Relaxed structures from a DFT study of SiMe3(NHSiMe3) adsorbed on fluorinated rutile TiO2(110), with 5.2 terminal F and 5.2 bridging F per nm²

They can include metastable forms and reference structures, such as a clean host or a free molecule. Learned potentials proposed many of the starting structures, and made any amorphous part.

A slab (C6F12H31NO72Si2Ti36), relaxed in r2SCAN+rVV10 with the first 54 atoms held:
160
Lattice="10.9719 0 0 3.3121 10.4601 0 0 0 35" pbc="T T F"
H 0.694 0.504 5
H 3.074 2.247 5
H 5.455 3.991 5
H 7.835 5.734 5
H 10.216 7.477 5
H 12.597 9.221 5
H 6.2 1.511 5.433
O 2.484 1.582 5.391
O 4.865 3.325 5.391
H 8.581 3.255 5.433
H 10.962 4.998 5.433
O 7.245 5.068 5.391
H 2.371 6.741 5.433
O 9.626 6.812 5.391
H 4.751 8.485 5.433
O 12.007 8.555 5.391
H 7.132 10.228 5.433
O 3.415 10.299 5.391
O 6.676 0.872 6.001
O 9.057 2.615 6.001
O 11.438 4.358 6.001
O 2.846 6.102 6.001
O 5.227 7.845 6.001
O 7.608 9.588 6.001
Ti 0 0 7.27
Ti 5.486 0 7.27
O 9.032 0.152 7.27
O 4.321 1.591 7.27
Ti 2.381 1.743 7.27
Ti 7.867 1.743 7.27
O 11.413 1.895 7.27
O 6.701 3.335 7.27
Ti 4.761 3.487 7.27
Ti 10.247 3.487 7.27
O 2.821 3.639 7.27
O 9.082 5.078 7.27
Ti 1.656 5.23 7.27
Ti 7.142 5.23 7.27
O 5.202 5.382 7.27
O 11.463 6.821 7.27
Ti 4.037 6.973 7.27
Ti 9.523 6.973 7.27
O 7.583 7.125 7.27
O 2.871 8.565 7.27
Ti 6.417 8.717 7.27
Ti 11.903 8.717 7.27
O 9.963 8.869 7.27
O 5.252 10.308 7.27
O 6.676 0.872 8.538
O 9.057 2.615 8.538
O 11.438 4.358 8.538
O 2.846 6.102 8.538
O 5.227 7.845 8.538
O 7.608 9.588 8.538
O 2.405 1.734 9.287
O 4.783 3.477 9.289
O 7.165 5.22 9.289
O 9.546 6.964 9.289
O 11.927 8.708 9.288
O 3.336 10.452 9.288
O 8.621 0.723 10.532
Ti 6.683 0.855 10.483
O 4.76 0.998 10.548
O 11.001 2.466 10.533
Ti 9.062 2.599 10.486
O 7.141 2.742 10.545
O 2.41 4.209 10.533
Ti 11.443 4.341 10.485
O 9.522 4.486 10.549
O 4.79 5.952 10.533
Ti 2.851 6.085 10.485
O 11.902 6.228 10.547
O 7.17 7.695 10.531
Ti 5.232 7.828 10.485
O 3.312 7.972 10.547
O 9.552 9.439 10.534
Ti 7.612 9.572 10.482
O 5.691 9.715 10.547
Ti 1.156 0.824 10.572
Ti 3.545 2.572 10.561
Ti 5.927 4.316 10.579
Ti 8.304 6.058 10.574
Ti 10.683 7.8 10.576
Ti 13.061 9.541 10.576
O 2.395 1.739 11.828
O 4.78 3.476 11.832
O 7.155 5.223 11.831
O 9.538 6.965 11.831
O 11.921 8.708 11.83
O 3.33 10.452 11.83
O 6.703 0.857 12.518
O 9.077 2.598 12.523
O 11.461 4.342 12.524
O 2.867 6.085 12.523
O 5.248 7.823 12.524
O 7.626 9.565 12.518
Ti 7.931 1.67 13.709
Ti 10.314 3.407 13.706
Ti 1.717 5.159 13.707
Ti 4.097 6.899 13.71
Ti 6.481 8.634 13.708
Ti 8.863 10.383 13.688
O 9.033 0.164 13.789
O 4.358 1.546 13.787
O 11.412 1.907 13.777
O 6.743 3.295 13.8
O 2.83 3.657 13.795
O 9.12 5.038 13.806
O 5.196 5.386 13.8
O 11.501 6.781 13.807
O 7.583 7.136 13.787
O 2.912 8.526 13.808
O 9.967 8.882 13.78
O 5.292 10.265 13.806
Ti 2.441 1.675 13.866
Ti 4.816 3.423 13.889
Ti 7.2 5.162 13.904
Ti 9.579 6.907 13.901
Ti 11.956 8.655 13.906
Ti 3.367 10.395 13.901
F 6.689 0.859 15.018
F 9.08 2.598 15.025
F 11.455 4.34 15.024
F 2.863 6.097 15.023
F 5.249 7.823 15.024
F 7.639 9.573 15.017
F 2.372 1.766 15.64
F 10.974 0.029 15.663
F 4.789 3.429 15.668
F 7.138 5.244 15.665
F 9.516 7 15.661
F 11.898 8.734 15.664
H 2.4 4.105 16.743
H 5.807 9.928 16.748
H 9.13 10.367 17.107
H 4.219 2.134 17.548
H 0.606 1.745 17.74
H 6.224 8.504 17.72
C 2.559 4.41 17.777
H 3.534 4.899 17.832
C 5.93 9.557 17.764
H 1.795 5.147 18.034
C 8.941 10.076 18.142
H 9.087 8.995 18.202
H 4.956 9.622 18.253
N 3.699 1.796 18.353
Si 3.913 0.093 18.685
H 6.389 0.096 18.762
C 0.789 2.098 18.757
Si 2.466 2.919 18.883
H 10.978 2.814 19.022
H 0.699 1.245 19.433
C 6.998 10.27 20.518
C 2.784 3.4 20.664
H 7.141 9.211 20.747
H 3.764 3.87 20.77
H 2.681 0.081 20.85
H 2.027 4.116 20.994
H 4.405 0.383 21.107
H 2.747 2.539 21.333

A slab (C6F12H31NO72Si2Ti36), relaxed in r2SCAN+rVV10 with the first 54 atoms held:
160
Lattice="10.9719 0 0 3.3121 10.4601 0 0 0 35" pbc="T T F"
H 0.694 0.504 5
H 3.074 2.247 5
H 5.455 3.991 5
H 7.835 5.734 5
H 10.216 7.477 5
H 12.597 9.221 5
H 6.2 1.511 5.433
O 2.484 1.582 5.391
O 4.865 3.325 5.391
H 8.581 3.255 5.433
H 10.962 4.998 5.433
O 7.245 5.068 5.391
H 2.371 6.741 5.433
O 9.626 6.812 5.391
H 4.751 8.485 5.433
O 12.007 8.555 5.391
H 7.132 10.228 5.433
O 3.415 10.299 5.391
O 6.676 0.872 6.001
O 9.057 2.615 6.001
O 11.438 4.358 6.001
O 2.846 6.102 6.001
O 5.227 7.845 6.001
O 7.608 9.588 6.001
Ti 0 0 7.27
Ti 5.486 0 7.27
O 9.032 0.152 7.27
O 4.321 1.591 7.27
Ti 2.381 1.743 7.27
Ti 7.867 1.743 7.27
O 11.413 1.895 7.27
O 6.701 3.335 7.27
Ti 4.761 3.487 7.27
Ti 10.247 3.487 7.27
O 2.821 3.639 7.27
O 9.082 5.078 7.27
Ti 1.656 5.23 7.27
Ti 7.142 5.23 7.27
O 5.202 5.382 7.27
O 11.463 6.821 7.27
Ti 4.037 6.973 7.27
Ti 9.523 6.973 7.27
O 7.583 7.125 7.27
O 2.871 8.565 7.27
Ti 6.417 8.717 7.27
Ti 11.903 8.717 7.27
O 9.963 8.869 7.27
O 5.252 10.308 7.27
O 6.676 0.872 8.538
O 9.057 2.615 8.538
O 11.438 4.358 8.538
O 2.846 6.102 8.538
O 5.227 7.845 8.538
O 7.608 9.588 8.538
O 2.401 1.731 9.29
O 4.783 3.476 9.29
O 7.164 5.218 9.288
O 9.543 6.961 9.287
O 11.924 8.704 9.289
O 3.333 10.449 9.29
O 8.623 0.725 10.53
Ti 6.698 0.865 10.484
O 4.764 1.002 10.548
O 11.005 2.469 10.532
Ti 9.079 2.609 10.482
O 7.144 2.745 10.547
O 2.415 4.213 10.531
Ti 11.462 4.353 10.482
O 9.525 4.489 10.548
O 4.795 5.956 10.532
Ti 2.869 6.099 10.485
O 11.907 6.233 10.547
O 7.175 7.698 10.533
Ti 5.25 7.839 10.486
O 3.315 7.976 10.549
O 9.554 9.441 10.532
Ti 7.63 9.583 10.486
O 5.696 9.719 10.549
Ti 1.257 0.898 10.57
Ti 3.632 2.637 10.585
Ti 6.007 4.376 10.564
Ti 8.4 6.126 10.559
Ti 10.787 7.876 10.572
Ti 13.164 9.618 10.58
O 2.397 1.742 11.831
O 4.776 3.485 11.83
O 7.155 5.228 11.829
O 9.538 6.969 11.828
O 11.917 8.716 11.831
O 3.327 10.458 11.832
O 6.695 0.853 12.522
O 9.077 2.593 12.516
O 11.468 4.346 12.517
O 2.872 6.09 12.524
O 5.247 7.834 12.526
O 7.626 9.576 12.526
Ti 5.458 0.051 13.709
Ti 7.839 1.792 13.701
Ti 10.22 3.545 13.686
O 9.119 5.037 13.748
Ti 12.606 5.283 13.708
Ti 4.011 7.028 13.711
Ti 6.386 8.774 13.712
O 9.03 0.167 13.815
O 4.358 1.555 13.783
O 11.412 1.914 13.812
O 6.737 3.293 13.769
O 2.824 3.656 13.818
O 5.204 5.397 13.814
O 11.508 6.789 13.768
O 7.585 7.141 13.815
O 2.908 8.53 13.787
O 9.961 8.88 13.817
O 5.288 10.274 13.786
Ti 10.952 0.048 13.906
Ti 2.361 1.79 13.908
Ti 4.748 3.524 13.909
Ti 7.12 5.276 13.854
Ti 9.509 7.014 13.868
Ti 11.889 8.756 13.906
F 6.692 0.865 15.023
F 9.069 2.622 15.015
F 11.443 4.362 15.016
F 2.862 6.097 15.027
F 5.244 7.839 15.028
F 7.623 9.584 15.028
F 7.214 5.154 15.635
F 9.593 6.867 15.637
F 2.421 1.701 15.666
F 4.823 3.436 15.667
F 11.939 8.666 15.668
F 3.348 10.427 15.667
H 10.685 2.836 16.9
H 7.714 7.662 16.929
H 7.422 2.589 17.06
H 8.367 5.068 17.27
H 10.725 7.448 17.807
H 8.029 1.245 18.035
C 10.717 2.886 17.988
C 7.46 7.653 17.99
C 7.71 2.29 18.07
H 6.446 7.259 18.091
N 8.673 5.026 18.242
H 11.51 3.581 18.271
H 7.457 8.688 18.341
H 10.986 1.89 18.351
H 6.816 2.359 18.693
Si 9.07 3.395 18.722
C 10.404 7.351 18.845
Si 8.681 6.623 18.952
H 10.416 8.343 19.305
H 11.125 6.724 19.374
C 9.2 3.282 20.579
C 8.17 6.546 20.748
H 9.412 2.246 20.855
H 7.21 6.042 20.871
H 10.014 3.895 20.971
H 8.277 3.578 21.08
H 8.061 7.566 21.124
H 8.904 6.04 21.377

A slab (C6F12H31NO72Si2Ti36, net moment 2 μB), relaxed in r2SCAN+rVV10 with the first 54 atoms held:
160
Lattice="10.9719 0 0 3.3121 10.4601 0 0 0 35" pbc="T T F"
H 0.694 0.504 5
H 3.074 2.247 5
H 5.455 3.991 5
H 7.835 5.734 5
H 10.216 7.477 5
H 12.597 9.221 5
H 6.2 1.511 5.433
O 2.484 1.582 5.391
O 4.865 3.325 5.391
H 8.581 3.255 5.433
H 10.962 4.998 5.433
O 7.245 5.068 5.391
H 2.371 6.741 5.433
O 9.626 6.812 5.391
H 4.751 8.485 5.433
O 12.007 8.555 5.391
H 7.132 10.228 5.433
O 3.415 10.299 5.391
O 6.676 0.872 6.001
O 9.057 2.615 6.001
O 11.438 4.358 6.001
O 2.846 6.102 6.001
O 5.227 7.845 6.001
O 7.608 9.588 6.001
Ti 0 0 7.27
Ti 5.486 0 7.27
O 9.032 0.152 7.27
O 4.321 1.591 7.27
Ti 2.381 1.743 7.27
Ti 7.867 1.743 7.27
O 11.413 1.895 7.27
O 6.701 3.335 7.27
Ti 4.761 3.487 7.27
Ti 10.247 3.487 7.27
O 2.821 3.639 7.27
O 9.082 5.078 7.27
Ti 1.656 5.23 7.27
Ti 7.142 5.23 7.27
O 5.202 5.382 7.27
O 11.463 6.821 7.27
Ti 4.037 6.973 7.27
Ti 9.523 6.973 7.27
O 7.583 7.125 7.27
O 2.871 8.565 7.27
Ti 6.417 8.717 7.27
Ti 11.903 8.717 7.27
O 9.963 8.869 7.27
O 5.252 10.308 7.27
O 6.676 0.872 8.538
O 9.057 2.615 8.538
O 11.438 4.358 8.538
O 2.846 6.102 8.538
O 5.227 7.845 8.538
O 7.608 9.588 8.538
O 2.389 1.726 9.297
O 4.78 3.476 9.302
O 7.172 5.229 9.305
O 9.543 6.965 9.326
O 11.921 8.706 9.317
O 3.333 10.452 9.319
O 8.621 0.723 10.548
Ti 6.684 0.868 10.467
O 4.754 1.01 10.548
O 11.004 2.464 10.548
Ti 3.546 2.575 10.453
Ti 9.071 2.6 10.465
O 7.134 2.751 10.547
O 2.415 4.202 10.536
Ti 6.036 4.399 10.489
Ti 11.446 4.351 10.461
O 4.796 5.947 10.534
Ti 2.865 6.086 10.462
Ti 5.239 7.84 10.465
Ti 10.723 7.83 10.546
O 9.553 9.441 10.549
Ti 7.623 9.574 10.468
Ti 1.136 0.81 10.589
O 9.519 4.492 10.561
O 11.902 6.233 10.56
O 7.176 7.695 10.551
O 3.31 7.977 10.559
Ti 13.072 9.55 10.62
O 5.69 9.723 10.559
Ti 8.38 6.114 10.675
O 2.412 1.747 11.847
O 4.774 3.482 11.826
O 7.146 5.214 11.854
O 9.539 6.968 11.872
O 11.919 8.713 11.86
O 3.324 10.456 11.862
O 6.692 0.865 12.532
O 9.061 2.611 12.533
O 11.453 4.344 12.529
O 2.872 6.089 12.523
O 5.255 7.826 12.53
O 7.627 9.582 12.535
Ti 4.773 3.486 13.598
Ti 7.887 1.722 13.717
Ti 10.254 3.477 13.711
Ti 1.666 5.23 13.683
Ti 4.053 6.985 13.703
Ti 6.442 8.702 13.721
Ti 8.819 10.446 13.714
O 9.031 0.173 13.839
O 4.377 1.587 13.849
Ti 2.398 1.726 13.768
O 11.411 1.914 13.824
O 2.841 3.664 13.841
O 9.108 5.035 13.848
O 11.498 6.779 13.826
O 2.916 8.533 13.826
O 9.956 8.883 13.846
O 5.288 10.272 13.818
O 6.7 3.292 13.869
O 5.189 5.38 13.851
O 7.576 7.134 13.858
Ti 11.914 8.706 13.928
Ti 3.333 10.454 13.947
Ti 7.145 5.21 13.963
Ti 9.537 6.958 13.961
F 2.862 6.098 15.048
F 6.695 0.86 15.069
F 9.071 2.606 15.064
F 11.484 4.333 15.069
F 5.238 7.833 15.059
F 7.615 9.599 15.067
F 0.033 0.012 15.735
F 2.408 1.732 15.657
F 9.562 6.937 15.737
F 11.941 8.691 15.707
F 7.125 5.187 15.753
F 4.667 3.604 15.941
H 2.316 3.075 16.64
H 10.712 2.189 16.923
H 4.406 0.743 17.064
H 2.822 5.454 17.066
H 6.015 1.398 17.357
H 1.996 0.216 17.457
Si 4.414 3.167 17.473
H 12.159 4.989 17.513
N 2.599 3.393 17.593
C 4.972 1.439 17.683
C 2.238 4.847 17.752
C 10.757 2.595 17.937
H 10.424 3.632 17.912
H 5.042 5.432 18.205
H 6.336 4.267 18.421
C 1.921 0.527 18.499
H 10.037 2.026 18.532
C 5.258 4.412 18.528
Si 1.474 2.316 18.633
H 4.931 1.115 18.724
H 2.436 5.155 18.776
H 4.397 10.431 18.936
H 2.825 0.241 19.034
H 4.999 4.311 19.584
C 1.703 2.949 20.372
H 1.315 3.957 20.517
H 2.754 2.938 20.676
H 1.166 2.29 21.059
